Computed values

MgAg intermetallic (Cmcm) by r2SCAN (remark: without LO-TO splitting) -> ω_max(Γ) 226 1/cm